First-principles data

With r2SCAN on r2SCAN+rVV10 geometries, we obtain for a Ti atom (in Cl3Ti; bonded to 3 Cl, and to 2 O of the surface) of the adsorbed product of the step O-H* + TiCl4 → O-TiCl3* + HCl on a-InGaZnO4 functionalized with OH at 6.9 groups/nm² (adsorbed at an areal density of 0.86/nm²) (remark: one small patch, and a learned potential made the glass; the surface is metastable, as it has a lower form; the product may have lower forms; less sure, as electrons probably drifted into a level that the hole pulls down) a Bader charge of Ti with the core hole (hole charge included) of 1.87 e and an adsorbate Bader electron gain in the core-hole state (overstates charge transfer) of 0.62. With r2SCAN, we obtain for palladium in place of an tantalum atom in amorphous Ta36Si14N50 (site-averaged) (remark: not checked against measurements; a learned potential made the glass; the glass settled further at some sites; only 1 site gave a value) a substitutional defect formation energy (bulk Pd and bulk Ta reservoirs) of 1.22 eV.